DFT results

r2SCAN run on TlLa2VMo2O12 in P-1 finished: ρ_calc = 5.64 g/cm^3, energy above the convex hull of competing phases = 10 meV/atom, crystal binding energy relative to isolated atoms = 6.05 eV/atom